Calculated properties

compound & case & theory & remark & log10 of the site-normalised net rate (s⁻¹) at 150 °C, parallel reactions not considered & log10 of the site-normalised net rate (s⁻¹) at 250 °C, parallel reactions not considered & log10 of the site-normalised net rate (s⁻¹) at 350 °C, parallel reactions not considered \\
\hline
methylated amorphous SiO$_{2}$ with 2.8 × 10¹⁴ Si-CH$_{3}$/cm² and 1.4 × 10¹⁴ OH/cm² (SiOCH model) & reaction O-[C3H9Si]* + AlCl3 → O-AlCl2* + [C3H9Si]Cl at a full inhibitor layer of (dimethylamino)trimethylsilane (bound by SiMe3(NMe2) + H* → SiC3H9* + C2H7N; 0.7 per nm²), cell footprint 1.45 nm², gas pressure set to 10 Pa & transition-state theory on HSE06-D3(BJ)//r²SCAN+rVV10 & not checked against measurements; one patch of a glass that a learned potential made; the slab may have a lower form; with estimated vibrations & -3.9 & -2.9 & -2.5 \\